With SevenNet-l3i5 (machine-learned potential), we obtain for VCoGe2 (space group P4/nmm) (biaxially strained by -1% in the (001) plane) an energy relative to the unstrained cell of 2.024 meV/atom and a mean in-plane stress, positive in tension of -2.355 GPa.